Simulation summary

r2SCAN+rVV10 predicts that the (100) pyrite-type magnesium ditelluride surface (terminated by Te over Mg) has an outer atoms move out from slab middle (Te) of 0.12 Å.

DD-RSH-CAM gives the hydrogen interstitial in K2GeSe3 in P-1 a transition level above valence band (+1/-1) of 2.17 eV and a transition level below conduction band (+1/-1) of 1.47 eV.

r²SCAN gives a dilute Sn solute in NbP in I41md (remark: it replaces P) a heat of solution at saturation of 2.01 eV and a change of volume of 10.6 Å³ per solute atom.

r²SCAN predicts that the (110) Ag2AlBSe4 surface in I-4 (terminated by Se over AgB, from the bulk band edges) has an electron affinity of 4.0 eV.

HSE predicts that a native oxygen interstitial paired with hafnium replacing yttrium in bixbyite yttrium sesquioxide has a binding energy (positive if they attract) (Fermi level at the host's own trapped hole's level) of -0.61 eV, a binding energy (positive if they attract) (Fermi level at mid-gap) of 0.55 eV, a binding energy (positive if they attract) (Fermi level at the conduction band's bottom) of -0.05 eV and a binding energy (positive if they attract) (between neutral defects) of 3.01 eV.

r²SCAN gives the (10-11) SnNbS2 surface in P6_3/mmc (terminated by half a plane of Sn over S) a tensile surface stress averaged over directions of -0.1 N/m.

HSE gives the (001) surface of BeAs2 in C2/c (ending in BeAs over 2 As, from the bulk band edges) an ionization potential of 4.9 eV.

HSE predicts that Zr on Pr's site in Pr2O2Te in I4/mmm (remark: further charges may be stable; 4f levels left out) has a transition level above valence band (+1/0) of 1.75 eV and a transition level below conduction band (+1/0) of 0.61 eV.